## Cu4Be3Sn (P4/nmm)
r2SCAN+rVV10 results
density ρ: 6.87 g cm⁻³
E_compound − E_competing phases: 79 meV per atom
cohesion energy: 3.96 eV per atom
N(E_F): 0.30 per eV per atom

## Sc₂VRe₃ (R3̄m, #166), spin-unpolarized
r2SCAN results
density ρ: 11.46 g cm⁻³
cohesion energy: 6.24 eV per atom
N(E_F): 0.635 per eV per atom